{"compound": "Ca3PClI2", "space_group": "P4/mmm", "method": "PBEsol+D3(BJ)", "C33 [GPa]": 96.73, "C44 [GPa]": 14.80, "highest phonon frequency at q = 0 for the cell used in the calculation [cm⁻¹]": 259.9, "ν_H": 0.241, "longitudinal acoustic velocity (polycrystalline average) [km s⁻¹]": 4.561, "transverse sound velocity v_t of the polycrystalline aggregate [km s⁻¹]": 2.664}
{"compound": "hexagonal AlV4MgC2", "space_group": "P-6m2, No. 187", "method": "PBEsol", "C33 [GPa]": 265.4, "C44 [GPa]": 97.03, "ν_H": 0.205, "longitudinal acoustic velocity (polycrystalline average) [km s⁻¹]": 7.874, "transverse sound velocity v_t of the polycrystalline aggregate [km s⁻¹]": 4.794, "Debye temperature from elastic constants [K]": 682.2}
{"compound": "rhombohedral GaIn3Te4", "space_group": "R-3m, No. 166", "method": "PBEsol", "C33 [GPa]": 67.46, "C44 [GPa]": 23.01, "ν_H": 0.333, "longitudinal acoustic velocity (polycrystalline average) [km s⁻¹]": 3.272, "transverse sound velocity v_t of the polycrystalline aggregate [km s⁻¹]": 1.637, "Debye temperature from elastic constants [K]": 180.1}
{"compound": "Ti2Co2NiSi4", "space_group": "P-3m1", "method": "PBEsol", "C33 [GPa]": 295.3, "C44 [GPa]": 92.92, "ν_H": 0.311}
{"compound": "Zr2WVC4", "space_group": "R3m", "method": "PBEsol", "C33 [GPa]": 474.9, "C44 [GPa]": 211.1, "ν_H": 0.242, "longitudinal acoustic velocity (polycrystalline average) [km s⁻¹]": 7.739, "transverse sound velocity v_t of the polycrystalline aggregate [km s⁻¹]": 4.516, "Debye temperature from elastic constants [K]": 670.2}
{"compound": "NaMg2AlS4", "space_group": "I-42m", "method": "PBEsol", "C33 [GPa]": 40.46, "C44 [GPa]": 26.53, "ν_H": 0.360, "longitudinal acoustic velocity (polycrystalline average) [km s⁻¹]": 5.527, "transverse sound velocity v_t of the polycrystalline aggregate [km s⁻¹]": 2.582, "Debye temperature from elastic constants [K]": 306.7}
{"compound": "ScTiCu4Al2", "space_group": "I41/amd", "method": "PBEsol", "C33 [GPa]": 175.9, "C44 [GPa]": 94.73, "ν_H": 0.299, "longitudinal acoustic velocity (polycrystalline average) [km s⁻¹]": 5.970, "transverse sound velocity v_t of the polycrystalline aggregate [km s⁻¹]": 3.194, "Debye temperature from elastic constants [K]": 443.1}
{"compound": "trigonal V2CS2", "space_group": "P-3m1, No. 164", "method": "rVV10", "C33 [GPa]": 74.88, "C44 [GPa]": 18.58, "ν_H": 0.238}
{"compound": "trigonal Ga4In2PSb5", "space_group": "P3m1, No. 156", "method": "PBEsol", "C33 [GPa]": 107.7, "C44 [GPa]": 21.46, "ν_H": 0.283, "empirical Vickers hardness estimate [GPa]": 3.753}
{"compound": "V2MoAu", "space_group": "P4/nmm", "method": "PBEsol", "C33 [GPa]": 286.6, "C44 [GPa]": 65.44, "ν_H": 0.351, "longitudinal acoustic velocity (polycrystalline average) [km s⁻¹]": 5.227, "transverse sound velocity v_t of the polycrystalline aggregate [km s⁻¹]": 2.503, "Debye temperature from elastic constants [K]": 343.3}
{"compound": "tetragonal In3Hg2Li3S8", "space_group": "P-4, No. 81", "method": "r2SCAN", "C33 [GPa]": 59.59, "C44 [GPa]": 25.77, "ν_H": 0.333, "longitudinal acoustic velocity (polycrystalline average) [km s⁻¹]": 3.839, "transverse sound velocity v_t of the polycrystalline aggregate [km s⁻¹]": 1.921, "Debye temperature from elastic constants [K]": 223.6}
{"compound": "Cs3RbK2Sb2", "space_group": "P3m1", "method": "PBEsol", "C33 [GPa]": 22.02, "C44 [GPa]": 4.97, "ν_H": 0.267, "longitudinal acoustic velocity (polycrystalline average) [km s⁻¹]": 2.358, "transverse sound velocity v_t of the polycrystalline aggregate [km s⁻¹]": 1.329, "Debye temperature from elastic constants [K]": 121.3}
{"compound": "tetragonal TiScP", "space_group": "P4/nmm, No. 129", "method": "PBEsol", "C33 [GPa]": 259.6, "C44 [GPa]": 86.75, "ν_H": 0.262, "longitudinal acoustic velocity (polycrystalline average) [km s⁻¹]": 7.325, "transverse sound velocity v_t of the polycrystalline aggregate [km s⁻¹]": 4.159, "Debye temperature from elastic constants [K]": 544.8}
{"compound": "MgSc6Sn", "space_group": "P-6m2", "method": "PBEsol", "C33 [GPa]": 115.6, "C44 [GPa]": 41.92, "highest phonon frequency at q = 0 for the cell used in the calculation [cm⁻¹]": 252.2, "ν_H": 0.247, "longitudinal acoustic velocity (polycrystalline average) [km s⁻¹]": 5.426, "transverse sound velocity v_t of the polycrystalline aggregate [km s⁻¹]": 3.143}
{"compound": "RbNaTeBr6", "space_group": "P312", "method": "PBEsol", "C33 [GPa]": 8.07, "C44 [GPa]": 4.87, "ν_H": 0.355, "longitudinal acoustic velocity (polycrystalline average) [km s⁻¹]": 1.902, "transverse sound velocity v_t of the polycrystalline aggregate [km s⁻¹]": 0.902, "Debye temperature from elastic constants [K]": 89.69}
{"compound": "trigonal Cu7Pt4Rh", "space_group": "P-3m1, No. 164", "method": "HSE06", "C33 [GPa]": 286.8, "C44 [GPa]": 51.86, "ν_H": 0.321}
{"compound": "tetragonal Ir2Ta2La", "space_group": "I4/mmm, No. 139", "method": "HSEsol", "C33 [GPa]": 223.6, "C44 [GPa]": 54.64, "ν_H": 0.338}
{"compound": "hexagonal Mo5W2C7", "space_group": "P-6m2, No. 187", "method": "HSE06", "C33 [GPa]": 991.3, "C44 [GPa]": 309.9, "ν_H": 0.207}
{"compound": "tetragonal SrBaGe2N4", "space_group": "I-4, No. 82", "method": "r2SCAN", "C33 [GPa]": 121.4, "C44 [GPa]": 64.91, "ν_H": 0.302, "longitudinal acoustic velocity (polycrystalline average) [km s⁻¹]": 5.709, "transverse sound velocity v_t of the polycrystalline aggregate [km s⁻¹]": 3.041, "Debye temperature from elastic constants [K]": 408.9}
{"compound": "tetragonal SnMgK2Te4", "space_group": "I-42m, No. 121", "method": "r2SCAN", "C33 [GPa]": 52.87, "C44 [GPa]": 10.26, "ν_H": 0.244, "longitudinal acoustic velocity (polycrystalline average) [km s⁻¹]": 2.803, "transverse sound velocity v_t of the polycrystalline aggregate [km s⁻¹]": 1.631, "Debye temperature from elastic constants [K]": 164.9}
{"compound": "tetragonal AlSc2Si2", "space_group": "P4/mbm, No. 127", "method": "PBEsol", "C33 [GPa]": 177.2, "C44 [GPa]": 104.3, "ν_H": 0.205, "longitudinal acoustic velocity (polycrystalline average) [km s⁻¹]": 7.965, "transverse sound velocity v_t of the polycrystalline aggregate [km s⁻¹]": 4.852, "Debye temperature from elastic constants [K]": 620.4}
{"compound": "rhombohedral CrVTaC2", "space_group": "R3m, No. 160", "method": "PBEsol", "C33 [GPa]": 443.4, "C44 [GPa]": 117.2, "ν_H": 0.288, "longitudinal acoustic velocity (polycrystalline average) [km s⁻¹]": 6.818, "transverse sound velocity v_t of the polycrystalline aggregate [km s⁻¹]": 3.719, "Debye temperature from elastic constants [K]": 564.5}
{"compound": "trigonal InNbHfC", "space_group": "P-3m1, No. 164", "method": "PBEsol", "C33 [GPa]": 272.9, "C44 [GPa]": 102.7, "ν_H": 0.224, "longitudinal acoustic velocity (polycrystalline average) [km s⁻¹]": 5.412, "transverse sound velocity v_t of the polycrystalline aggregate [km s⁻¹]": 3.228, "Debye temperature from elastic constants [K]": 419.5}
{"compound": "rhombohedral BiKSSe", "space_group": "R3m, No. 160", "method": "PBEsol", "C33 [GPa]": 58.74, "C44 [GPa]": 24.67, "ν_H": 0.256, "longitudinal acoustic velocity (polycrystalline average) [km s⁻¹]": 3.587, "transverse sound velocity v_t of the polycrystalline aggregate [km s⁻¹]": 2.054, "Debye temperature from elastic constants [K]": 223.3}
{"compound": "tetragonal Nb2La2O5S2", "space_group": "I4/mmm, No. 139", "method": "PBEsol", "C33 [GPa]": 211.6, "C44 [GPa]": 36.95, "ν_H": 0.310}
{"compound": "rhombohedral YCaAsS", "space_group": "R3m, No. 160", "method": "HISS", "C33 [GPa]": 117.4, "C44 [GPa]": 50.64, "ν_H": 0.214, "longitudinal acoustic velocity (polycrystalline average) [km s⁻¹]": 5.679, "transverse sound velocity v_t of the polycrystalline aggregate [km s⁻¹]": 3.427, "Debye temperature from elastic constants [K]": 389.9}
{"compound": "hexagonal InY3O", "space_group": "P6_3/mmc, No. 194", "method": "HSE06", "C33 [GPa]": 145.9, "C44 [GPa]": 43.70, "ν_H": 0.229}